Computed values

interstitial oxygen in amorphous indium zinc oxide (In:Zn = 1:3), site geometry at q = 0: peroxide, O(1)–Zn 1.95 Å, O(1)–In 2.21 Å, O(2)–Zn 1.95, 2.06 Å; HSE06 (relaxed in HSE06) (remark: a learned potential made the glass; not checked against measurements, and a related check on crystals missed; one site in one model; includes a lasting rearrangement of the glass); effective U of the defect: -1.45 eV
gaseous PbBr3⁻, singlet, anion of: lead tribromide; ωB97X-D3(BJ); Hirshfeld charge of the lead atom: 0.25 e; Hirshfeld charge q(Br) per atom: -0.41 e
Mo(110) with half a monolayer of O adsorbed at three-fold hollows in a (2×1) pattern, surface O atom (bonded to 3 Mo, and to Hf of the adsorbate; 0.2 Å above the adsorbate-free surface's top heavy atom; one of 2 alike) beside intact adsorbed HfI4, at a coverage of 0.89/nm²; r2SCAN on r2SCAN+rVV10 geometries; Q_Bader of O (ground state): -1.22 e; Bader atomic charge q(O) in the core-hole final state, hole charge counted: -0.81 e; difference between the highest and lowest initial-state O 1s shifts of like atoms: 0.20 eV
Si0.5Ge0.5(100)-(2×1) with the single dangling bond of every dimer atom passivated by H, band of the rock of CH3 bonded to Si (mixed with the antisymmetric Si-C stretch of CH3 bonded to Si; the 3rd highest in wavenumber of 3 such; 3 modes per cell) at the reacting site after the step Si-H* + SiMe3(NMe2) → Si-SiMe3* + HNMe2, cell area 1.2 nm²; r2SCAN+rVV10 (remark: one random arrangement of the alloy; the product may have lower forms); harmonic band position averaged over modes with intensities as weights: 693 1/cm; harmonic wavenumber with deuterium substituted for hydrogen: 544 1/cm
Hf1 O4 Zr1 [Pc], Al_Hf–V_O center, ferroelectric orthorhombic phase with alternating (001) planes of Hf and Zr, q = -1, at the O site neighboring 2 Hf at 2.13–2.25 Å and 2 Zr at 2.13–2.26 Å; r²SCAN (remark: the vacancy's electrons may be shared out unevenly); Bader charge of one Zr atom 4.4 Å from the defect center: 2.66 e
dissociation of adsorbed N2 into 2 adsorbed N atoms on Co(0001); rev-vdW-DF2 (remark: this method missed its lab check); intrinsic activation energy of the surface step, from the adsorbed reactant: 1.62 eV; saddle-point energy with respect to the gaseous reactant: 1.05 eV
B6 Ca3 Rh8 [Fmmm], structure optimized with r2SCAN, axes chosen so that c > b > a; PBEsol + Boltzmann transport with a constant mean free path (remark: not checked against measurements); three-axis average of the transverse orbital MR at a field-mean free path product of 100 T nm: 2.4 %; three-axis average of the transverse orbital MR at a field-mean free path product of 1000 T nm: 63 %; ordinary (orbital) longitudinal magnetoresistance averaged over three axes at a field–mean-free-path product of 100 T nm: 0.54 %; ordinary (orbital) longitudinal magnetoresistance averaged over three axes at a field–mean-free-path product of 1000 T nm: 10 %
aqueous cleavage of the Zn-O bond of Zn(OH)(H2O)2-OSn(OH)3 (a cluster model of an oxide of In, Ga, Zn or Sn, such as IGZO or ITO) by HF with H3O⁺, route starting with metal binding of the new group, in 1 M pre-associated etchant with 3 extra explicit solvent waters; r2SCAN-D4/SMD//B3LYP-D4 (remark: this method missed its lab check; the change with temperature is unreliable; the metal has fewer neighbors than in many solids, so may react far more easily than its film; the metal may hold too few waters; ωB97M-V's barriers on metals are below measured ones; forms with a further bridge, which can be much lower, were left out); log10 of the Eyring rate constant per bond (s⁻¹) at 80 °C and 1 M preassociated etchant: 9.4
shorted SrRuO3(001)/BaTiO3(001)/SrRuO3(001) MFM stack (tetragonal P4mm ferroelectric, RuO2 electrode termination), 17 cation planes thick, ending in BaO, cubic perovskite SrRuO3 strained to fit the film, abrupt single-domain model, with La in place of all the outermost cations at its top interface, polarized away from the top interface, reached by spontaneous reversal from the opposite polarity; r2SCAN+rVV10 (remark: not checked against measurements; sensitive to spin; a band edge is near the Fermi level in r2SCAN+rVV10, so carriers may spill into the film); electric flux density D at mid-thickness of the film: 31.5 μC/cm²
noncentrosymmetric orthorhombic Pca2₁ polymorph of HfO2, epitaxial constraint: polar phase (011), biaxial strain 0%, orientation chosen by lowest energy for this phase; HSE06 on r2SCAN+rVV10 geometries (remark: not checked against measurements); HOMO offset relative to the polar Pca2_1 film, with levels aligned at the anions: 0.00 eV; conduction band minimum relative to that of the polar Pca21 film (aligned at the anions): 0.00 eV
MoSi2(112) surface reaction MoOCl4* → MoOCl3* + Cl* (tetragonal structure, Si-terminated slab, 16.9 at./nm² of preadsorbed Si), surface cell area 1.24 nm²; optB88-vdW//rev-vdW-DF2 (remark: the same calculation in rev-vdW-DF2 missed its lab check on clean surfaces' barriers; the layer has a lower arrangement that the search missed; the saddle has no imaginary mode on a rigid slab; the surface itself rearranges; counts from the reactant's rearranged layer; the saddle is mainly another motion than the bond's breaking); saddle-point energy with respect to the gaseous reactant: -2.67 eV; change in transition-state energy from the clean surface, with both energies relative to the gas: 0.11 eV
bare β-Ga2O3(010), surface Ga atom (bonded to 3 O, and to N of the adsorbate; 0.1 Å above the adsorbate-free surface's top heavy atom) beside the adsorbed product of the step SiMe3(NMe2) → SiMe3* + NMe2*, coverage 0.73 per nm²; r2SCAN on r2SCAN+rVV10 geometries (remark: the surface is metastable, as it has a lower form; the product may have lower forms); Q_Bader of Ga (ground state): 1.84 e; Bader atomic charge q(Ga) in the core-hole final state, hole charge counted: 2.17 e
gaseous diethoxy(methyl)silane (SiHMe(OEt)2), Si atom (bonded to H, 2 O and C), isolated molecule; r2SCAN ΔSCF on r2SCAN+rVV10 geometries; Si 2p3/2 binding energy (referenced to the vacuum level, calibrated to one measured line): 106.97 eV; Si 2p3/2 binding energy shift relative to Si bonded to 4 H in gas-phase SiH4: -0.13 eV; initial-state contribution to the Si 2p3/2 core-level shift relative to Si bonded to 4 H in gas-phase SiH4: 0.16 eV; screening contribution to the Si 2p3/2 binding energy shift with respect to Si bound to 4 H atoms in gaseous SiH4: -0.29 eV
α-quartz SiO2 [P3221], K on Si's site; r²SCAN (remark: this charge state isn't settled); d_NN(K–O) at q = +2: 2.54 Å; off-centre displacement of the K atom at charge +2: 1.97 Å; d_NN(K–O) at q = 0: 2.43 Å; off-centre displacement of the K atom at charge 0: 1.77 Å; d_NN(K–O) at q = -1: 2.36 Å; off-centre displacement of the K atom at charge -1: 1.76 Å
clean TiN(100), inhibitor layer of hexafluoroacetylacetone (enol) (bound by Hhfac → C5HO2F6* + ½ H2), 1.78 nm² supercell; rev-vdW-DF2//r2SCAN+rVV10 (remark: r2SCAN+rVV10 missed its lab check on layers' densities and losses; its electronic state is in doubt; the full layer is bonded otherwise than a lone molecule); ΔE per molecule added, θ = 2.2 → 2.8 nm⁻²: -1.46 eV; ΔE per molecule added, θ = 2.8 → 3.4 nm⁻²: 0.62 eV
Si, Sn_Si–V_Si center, charge -2, atom: Si with 3 Si at 2.35 to 2.39 Å and 1 Sn at 2.81 Å, 2.3 Å from the defect; HSE06 ΔSCF on r2SCAN geometries (remark: such values missed their lab check; one k-point can split like atoms by about 0.3 eV; the frozen core may make Si's shifts 10 to 20% too large); Si 2p BE shift vs. pristine crystal: -1.09 eV